DFT results

crystal  symmetry  case  theory  remark  formation enthalpy [eV per atom]
LaCoN3  P-1  -  SevenNet-0 (machine-learned potential)  -  -0.55
RbKC2  Pnma  -  LDA  doubtful: it includes the strain energy of another functional's geometry  0.44
Sr2AlGeAs  P2_1/m  -  PET-OMat-S (machine-learned potential)  -  -0.69
CuBiO2  C2/m  -  AM05  doubtful: it includes the strain energy of another functional's geometry  -0.71
iridium monoboride  Pnma  -  r2SCAN  doubtful: it includes the strain energy of another functional's geometry  -0.24
RuIr4  R-3m  -  PET-OMAD-S (machine-learned potential)  -  0.00
Ca6CuPdGa6Sn4  P-62m  -  optB88-vdW  doubtful: it includes the strain energy of another functional's geometry  -0.56
CoPt2Rh12  I4/m  -  PET-OMat-S (machine-learned potential)  -  0.00
Ba2Zn7Al  P-4m2  -  optB88-vdW  doubtful: it includes the strain energy of another functional's geometry  -0.27
In3GaSbAs3  Pm  -  LDA  -  -0.11
TiNbAlN  P-6m2  -  r²SCAN+SOC  -  -1.08
Mg2Y3Au3In  Amm2  -  PET-OMat-S (machine-learned potential)  -  -0.74
ScNbFeSiGe  Cm  -  r²SCAN+rVV10  -  -0.53
Sr12AgPt3  R-3  -  MACE-MPA-0 (machine-learned potential)  -  -0.44
PtAg2  P2/m  -  PBEsol  -  -0.01
Sc5SiSeS3  Cm  -  MS1  doubtful: it includes the strain energy of another functional's geometry  -1.66
Rb2Hg2SnI4  I4/mmm  -  PBEsol  -  -0.94
ScCuOS  R-3m  -  HSE06  -  -2.10
Lu2Sc2Cu4O4Se3S  I4mm  -  SevenNet-0 (machine-learned potential)  -  -1.93
NiAu2Sn4  C2/m  -  LDA  doubtful: it includes the strain energy of another functional's geometry  -0.23
CaIrIn2  Cmcm  -  HSE06  doubtful: it includes the strain energy of another functional's geometry  -0.53
TaMoRh8  Cmmm  -  r²SCAN+rVV10  -  -0.15
In3GaAl4Sb3As5  Pm  -  PBEsol  -  -0.20
Au4Bi4O4SeS3  Imm2  -  r2SCAN  -  -0.70
Ti4AlGeN2  P-6m2  -  PBEsol  -  -1.33
Hg2ZnCdS4  Cm  -  LDA  doubtful: it includes the strain energy of another functional's geometry  -0.49
W2MoS4Te2  Cm  sheet, 1 layer  r²SCAN+D3(BJ)  -  -0.60
Zn4P2BrCl  I-4  -  HSE06  -  -0.60
HfRh6Al5  Cmmm  -  SOGGA  doubtful: it includes the strain energy of another functional's geometry  -1.04
Cu4Zn5  I4/mmm  -  r2SCAN  -  -0.08
Ca4Rh2Zn3  C2/m  -  PET-OMat-S (machine-learned potential)  -  -0.39
Pb4CdSeSTe3  Cm  -  PBEsol  -  -0.39